{"compound": "Sc at the (11-21)[1-100] symmetric tilt grain boundary in hcp Ru", "system": "substituting for Ru, 4.77 solute atoms per nm²", "method": "r²SCAN", "minimum Sc–Ru separation [Å]": 2.52, "QTAIM (Bader) atomic charge of the Sc solute [e]": 1.47, "segregation-induced normal expansion of the grain boundary, relative to the undecorated boundary [Å]": 0.10}